Formula & System & Functional & Remark & C_Q(¹⁷O) [MHz] \\
\hline
low-density amorphous InGaZnO₄ (5.53 g/cm³) & O atom (bonded to 1 In, 1 Ga and 2 Zn; 3.71 Å from the defect) at an O vacancy holding one H (charge +1; as H on metal; the missing O was bonded to 1 Ga and 2 Zn; nearest metals Ga at 1.7 Å, Zn at 1.8 Å, Zn at 2.4 Å, Zn at 3.3 Å and Zn at 3.4 Å) & LAK on r²SCAN geometries & such values missed their lab check; a learned potential made the glass & -2.39 \\